Calculations on Al1 Mo3 in No. 225 with vdW-DF3-opt2 yield a computed band gap of 0.00 eV. Experimentally, Al1 Mo3 (A15, Pm-3n) has a band gap of 0 eV (a metal, no gap).
With GGA-PBEsol, we obtain for MnPt7Si2 in I4/mmm (-1% uniaxial strain along [001]) a magnetic moment per atom of 0.42 μ_B/atom.